Computed values

According to transition-state theory on optB88-vdW//r2SCAN+rVV10, the reaction [C5H7O2]* + Hf(MeCp)2Me2 → Me* + [C5H7O2]Hf(MeCp)2Me* (Hf(MeCp)2Me2 = dimethylbis(methylcyclopentadienyl)hafnium) at a full inhibitor layer of acetylacetone (enol) (bound by Hacac + OH* → C5H7O2* + H2O; 3.3 per nm²), less one molecule per cell, on amorphous HfO2 with 6.7 OH per nm² (1.19 nm² cell, gas at 10 Pa) (remark: not checked against measurements; an unconfirmed saddle; one patch of a glass that a learned potential made; with estimated vibrations) has a log10(k/s⁻¹) from the adsorbed state at 250 °C of -8.8.